Computed values

an O vacancy in amorphous In-Ga-Zn oxide (In:Ga:Zn = 1:1:2), Fermi level at the conduction band minimum, against ½O2 by DD-PBE0 (remark: a learned potential made the glass; not checked against measurements) -> standard deviation over samples of the lowest formation energy plus long-range migration barrier (charge +2) 0.19 eV
H interstitial defect in amorphous InGaZnO4, cooling rate = 3 K/ps, Fermi level at the conduction band minimum, against ½H2 by HSE06 (relaxed in HSE06) (remark: a learned potential made the glass; the activation energy is too high, to judge by measurements) -> standard deviation over samples of the lowest formation energy plus long-range migration barrier (charge +1) 0.06 eV
H interstitial in 1:1:4 (In:Ga:Zn) amorphous In-Ga-Zn oxide, Fermi level at the conduction band minimum, against ½H2 by r2SCAN (remark: a learned potential made the glass; the activation energy is too high, to judge by measurements) -> standard deviation over samples of the lowest formation energy plus long-range migration barrier (charge +1) 0.10 eV
H at an interstitial site in a-In2O3, Fermi level at the conduction band minimum, against ½H2 by HISS (remark: a learned potential made the glass; the activation energy is too high, to judge by measurements) -> standard deviation over samples of the lowest formation energy plus long-range migration barrier (charge +1) 0.06 eV
H interstitial in 3:2:1 (In:Ga:Zn) amorphous In-Ga-Zn oxide, Fermi level at the conduction band minimum, against ½H2 by HSE06 (remark: a learned potential made the glass; the activation energy is too high, to judge by measurements) -> standard deviation over samples of the lowest formation energy plus long-range migration barrier (charge +1) 0.09 eV
oxygen vacancy (V_O) in amorphous indium zinc oxide with In:Zn = 2:1, Fermi level at the conduction band minimum, against ½O2 by HSE06 (remark: a learned potential made the glass; not checked against measurements) -> standard deviation over samples of the lowest formation energy plus long-range migration barrier (charge +2) 0.17 eV
missing oxygen atom in amorphous In-Ga-Zn oxide with In, Ga and Zn in the atomic ratio 5:1:6, Fermi level at the conduction band minimum, against ½O2 by HSE06 (relaxed in HSE06) (remark: a learned potential made the glass; not checked against measurements) -> standard deviation over samples of the lowest formation energy plus long-range migration barrier (charge +2) 0.30 eV
an O vacancy in amorphous Ga-Zn oxide (Ga:Zn = 5:1), Fermi level at the conduction band minimum, against ½O2 by HISS (remark: a learned potential made the glass; not checked against measurements) -> standard deviation over samples of the lowest formation energy plus long-range migration barrier (charge +2) 0.29 eV
oxygen vacancy (V_O) in amorphous indium zinc oxide with In:Zn = 1:2, Fermi level at the conduction band minimum, against ½O2 by r2SCAN (remark: a learned potential made the glass; not checked against measurements) -> standard deviation over samples of the lowest formation energy plus long-range migration barrier (charge +2) 0.24 eV
interstitial H in amorphous Ga-Zn oxide (Ga:Zn = 2:1), Fermi level at the conduction band minimum, against ½H2 by DD-PBE0 (remark: a learned potential made the glass; the activation energy is too high, to judge by measurements) -> standard deviation over samples of the lowest formation energy plus long-range migration barrier (charge +1) 0.19 eV
H interstitial in an amorphous In-Zn mixed oxide (In:Zn = 1:5 by moles of metal), Fermi level at the conduction band minimum, against ½H2 by HSE06 (remark: a learned potential made the glass; the activation energy is too high, to judge by measurements) -> standard deviation over samples of the lowest formation energy plus long-range migration barrier (charge +1) 0.10 eV
an O vacancy in amorphous In-Zn oxide (In:Zn = 5:1), Fermi level at the conduction band minimum, against ½O2 by r2SCAN (remark: a learned potential made the glass; not checked against measurements) -> standard deviation over samples of the lowest formation energy plus long-range migration barrier (charge +2) 0.31 eV